DFT results

A surface Hf atom (bonded to 6 O, and to Si of the adsorbate; 1.8 Å below the adsorbate-free surface's top heavy atom) beside intact adsorbed SiF2 on hydroxylated monoclinic HfO2(-111) surface (2.3 terminal OH/nm², 2.3 bridging OH/nm²) (adsorption density 0.76 nm⁻²) was studied in PBEsol ΔSCF on r²SCAN+rVV10 geometries (remark: its lab check passed, but had no case like this; less sure for a transition metal in a compound), where its core-level Hf 4f7/2 binding-energy shift (relative to the substrate's own line) equals -0.12 eV.